Calculated properties

r²SCAN+rVV10 predicts that Ga2Mg2S4Se (P-3m1) (T = 600 K) has a force from third-order IFCs as % of that from second-order IFCs at classical thermal displacements of 27, a percentage of the inverse lifetime of heat-carrying phonons due to four-phonon collisions of 12 and a coherences' conductivity κC as a percentage of total lattice thermal conductivity of 6.

r2SCAN predicts that Nd2O6W (P2_12_12_1) (T = 600 K) has a force from third-order IFCs as % of that from second-order IFCs at classical thermal displacements of 21, a percentage of the inverse lifetime of heat-carrying phonons due to four-phonon collisions of 8 and a coherences' conductivity κC as a percentage of total lattice thermal conductivity of 33.

r2SCAN predicts that Ca4SbPO (I4mm) (at 300 K) has a force from third-order IFCs as % of that from second-order IFCs at classical thermal displacements of 16, a percentage of the inverse lifetime of heat-carrying phonons due to four-phonon collisions of 14 and a coherences' conductivity κC as a percentage of total lattice thermal conductivity of 8.

r²SCAN+rVV10 predicts that FIrSe2 (R3m) (T = 300 K) has a force from third-order IFCs as % of that from second-order IFCs at classical thermal displacements of 15, a percentage of the inverse lifetime of heat-carrying phonons due to four-phonon collisions of 25 and a coherences' conductivity κC as a percentage of total lattice thermal conductivity of 1.